Simulation summary

Within PBEsol, Mg$_{4}$Se$_{3}$Te in Cm (+1% strain applied along the [010] axis) (remark: without LO-TO splitting) is found to have a highest phonon wavenumber at q = 0 (without LO–TO splitting) of 301 1/cm.